Simulation summary

Y2C3N6 (R-3c, rhombohedral) by LDA (remark: doubtful: it includes the strain energy of another functional's geometry) => ΔEf -1.04 eV atom⁻¹